Computed values

Task: estimate the TASK result for the fluorine–oxygen-vacancy complex in the vicinity of the Si(001)–Si4O5N2 interface (1.5 Å from interface 1 on the amorphous Si4O5N2 side) (remark: one site in one model; the passivant doesn't stay bonded at the defect; the same calculation in HSE06 missed its lab check).
Answer: energy of the +1/-1 charge transition level above the valence-band maximum of silicon 0.67 eV